At the r2SCAN+D3(BJ) level, monoclinic H₄SnN₂F₂ (space group C2/m) shows a ΔHf of -1.12 eV/atom.
Measurements on bulk LiF (Fm-3m) find a band gap of 13.7 eV (single crystal, direct). According to HSE06@PBE, the (001) surface of LiF (space group Fm-3m) (16.0 Å film) has a calculated band-gap energy of 8.72 eV.
According to PBEsol, the (101) facet of cooperite (PtS) (thickness t = 6.0 Å) has an average nearest-neighbor distance ⟨dNN⟩ of 2.254 Å, a film thickness (nucleus to nucleus) of 4.445 Å and a shortest interatomic contact of 2.229 Å.
At the PBEsol level, orthorhombic CdAsP (space group I2₁2₁2₁) shows a ΔHf of -0.06 eV/atom.
According to rSCAN, a nanosheet of rhombohedral Hf₃SSe₅ (space group R3) (2 layers thick) has a hole effective mass (harmonic mean over directions) of 0.212 m₀.
According to PBE, the fluorite-type FeSi₂ (111) surface (thickness t = 12.4 Å) has an electronic DOS in a window of about ±0.2 eV centered on the Fermi energy of 0.811 states/eV per atom and a largest local magnetic moment (spin contribution) of 0.002 Bohr magnetons.
According to SevenNet-l3i5 (machine-learned potential), the face-centered cubic Ir (001) surface (thickness t = 21.1 Å) has a specific surface energy of 2.71 J/m^2.
At the MACE-MPA-0 (machine-learned potential) level, Ga substituting for Sn in CdSnAs2 (space group R-3m) (1 in 7) shows a substitution energy of 0.10 eV.
At the PW91 level, a neutral N vacancy (site 1 of 4) in SiGe3N4O2 (space group P1) (30-atom cell, from the pure elements) (remark: doubtful: it includes the strain energy of another functional's geometry) shows a defect formation energy of 3.39 eV.
At the PBEsol level, the tetragonal Th₂Ga (101) surface (space group I4/mcm) (thickness t = 9.1 Å) shows a specific surface energy of 1.38 J/m^2.
According to PW91, a bromine atom occupying a sulfur lattice site (site 2 of 4) in orthorhombic W₃MoS₈ (space group Pmm2) (1 in every 16 substituted) (remark: doubtful: it includes the strain energy of another functional's geometry) has a substitution energy of 1.97 eV.
According to LDA, a neutral phosphorus-site vacancy (site 2 of 4) in orthorhombic Hf₃Si₃P₈ (space group Imm2) (supercell of 28 atoms) has an average outward movement of the atoms coordinating the defect site of 0.118 Å and a maximum host-atom displacement of 1.249 Å.
According to PBEsol, a gold atom occupying a magnesium lattice site (3-fold site) in trigonal Mg₂AsI (space group P3m1) ((0001) biaxial strain ε∥ = -0.75% (ordered-cell indexing), 1 of 18 sublattice sites) has a substitution energy of 1.61 eV.
According to PBEsol, the monoclinic Ni₂GeSi (001) surface (space group P2₁/m) (thickness t = 5.7 Å) has an average nearest-neighbor distance ⟨dNN⟩ of 2.278 Å, a film thickness (nucleus to nucleus) of 4.425 Å and a shortest interatomic contact of 2.248 Å.
According to r2SCAN+D3(BJ)-ATM, an oxygen atom occupying a nitrogen lattice site (site 4 of 4) in tetragonal Ta₃Mo₃N₄ (space group P4mm) (dopant: O, 25%) has an electronic DOS in a window of about ±0.4 eV centered on the Fermi energy of 0.305 states/eV per atom.
According to PBE, the CuPt-ordered InAlP₂ (11-20) surface (thickness t = 10.1 Å) has a specific surface energy of 0.68 J/m^2.